Simulation summary

[PBEsol] MgIn2HfO6 [R3], -1.5% uniaxial strain along [11-20]: lowest Γ-point phonon frequency excluding acoustic modes (imaginary reported as negative) = 119.0 cm⁻¹
[PBEsol+SOC] monoclinic FeMn₃B₄ [Pm, monoclinic]: magnetic moment = 0.90 μB/atom
[WC] cubic CaF₂ (calcium difluoride) [Fm-3m, cubic], ε_[110] = -1%, uniaxial: strain energy per atom = 0.418 meV/atom, uniaxial tensile stress (negative in compression) = -0.991 GPa
[MACE-MPA-0 (machine-learned potential)] orthorhombic MoTiP [Pmmn, orthorhombic] (remark: doubtful: it relaxed to a cell whose proportions differ from the given one's by over 8%): lowest Γ-point phonon frequency excluding acoustic modes (imaginary reported as negative) = 131.8 cm⁻¹
[PBEsol] BaAlZn2Ga2 [P-3m1], on the lattice of BaMgZn2Ga2: out-of-plane (c-axis) ρλ product = 24.81 10⁻¹⁶ Ω m²
[WC] cubic InCu₄Dy [F-43m, cubic] (remark: doubtful: differences from other cells or methods may come from unequal k-meshes, smearings or other settings): average DOS within approximately ±0.2 eV of the Fermi level = 2.978 states/eV per atom, spin polarization P close to the Fermi level = -96.24 %
[LDA] In4PAs2Sb [P-42m]: enthalpy of formation = -0.16 eV/atom
[PBEsol] orthorhombic Sn₂AgTe₃ [Immm, orthorhombic], ε_[010] = +1%, uniaxial: calculated bandgap = 0.00 eV